First-principles data

Task: estimate the r²SCAN+rVV10 result for a slab model of the orthorhombic Pca21 HfO₂ (110) surface (free-standing, 8 cation layers) (polar along c, each face carrying 3 HCl per 36 Å² surface cell) (remark: not checked against measurements; some molecules are loosely bound and turn easily; sensitive to the arrangement of H).
Answer: mean cation q_Bader (cation layer 7 from the higher-E_vac face) 2.65 e and mean cation q_Bader (cation layer 8 from the higher-E_vac face) 2.59 e

Task: estimate the r²SCAN+rVV10 result for a free-standing (011) film of 8 cation layers cut from polar orthorhombic (Pca21) ZrO2 (polar axis c, with 1 × (O added as a peroxide) on each face per 38 Å² cell, faces named by its polarization as cut) (remark: not checked against measurements; the film left that phase as it relaxed, and what it became depends on the search).
Answer: mean cation q_Bader (cation layer 7 from the +P face) 2.66 e and mean cation q_Bader (cation layer 8 from the +P face) 2.62 e

Q: What does r²SCAN+rVV10 give for a slab model of the orthorhombic Pca21 Hf₀.₅Zr₀.₅O₂ (011) surface (free-standing, 8 cation layers) ([001] polar axis, Hf and Zr on alternating atomic planes, NH₃ adsorbed on both surfaces at 1 per 37 Å² each) (remark: not checked against measurements; it may have no barrier to the lower form; only metastable)?
A: The mean cation q_Bader (cation layer 7 from the +P face) is 2.66 e and the mean cation q_Bader (cation layer 8 from the +P face) is 2.63 e.